Computed values

| Crystal | Space group | Case | Method | Remark | Defect formation energy [eV] |
|---|---|---|---|---|---|
| Al9Cu2Ir | P4/mmm, No. 123 | V_Cu^0 center, 48-atom cell, from the pure elements | PBEsol | - | 0.77 |
| In2GaP2As | Pm | neutral P vacancy (site 2 of 4), 24-atom cell, from the pure elements | HSE06 | doubtful: it includes the strain energy of another functional's geometry | 2.90 |
| Ni3Fe4 | P-1, No. 2 | V_Fe^0 center (site 1 of 5), 28-atom cell, Fe-rich | PET-OMat-S (machine-learned potential) | - | 1.45 |
| NbHf6C7 | R-3m, No. 166 | V_C^0 center (site 1 of 4), 42-atom cell, from the pure elements | r²SCAN | - | 0.80 |